Formula & Symmetry & System & Theory & Result \\
\hline
GeSiO4 & Cmmm, orthorhombic & - & GGA-PBE & average volume per atom 8.9 Å^3/atom \\
Ti2NbN3 & Immm, orthorhombic & +0.75% uniaxial strain parallel to [100] & GGA-PBE & DOS near E_F (about ±0.2 eV) 0.441 states/eV per atom; E(ε) − E(0) 0.600 meV per atom; axial stress under uniaxial loading (tensile positive) 2.741 GPa \\
Ga2InAl2N5 & R3m, rhombohedral & -1% equibiaxial strain in (0001) & SevenNet-l3i5 (machine-learned potential) & E(ε) − E(0) 3.151 meV per atom; mean in-plane normal stress in the tension-positive convention -5.207 GPa \\
Sn2SO5 & C2/m, monoclinic & - & GGA-PBEsol & electron effective mass m* 0.58 m_0 \\